Simulation summary

Compound  Space group  Case  Functional  Electron band mass [m0]
Sb₂S₃  -  ultrathin sheet, +2% in-plane uniaxial strain perpendicular to the shortest lattice vector, other dimensions fixed  PBEsol  0.21
MgZnSe2  Cm  +1.2% uniaxial strain along [001]  PBEsol  0.14
Mg₄GeSiO₈  P3m1  -  PBEsol  0.41
La2YAlO6  P4/mmm  -  PBEsol  0.63